compound	system	theory	remark	N 1s core-level shift (CLS) referenced to the ideal bulk crystal [eV]
w-AlN	V(N)-H(i) associate, charge +2, atom: N with 5 Al at 1.92 to 2.32 Å, 4.8 Å from the defect	HSE06 ΔSCF on r²SCAN geometries	such values missed their lab check; the H fills the vacancy	1.32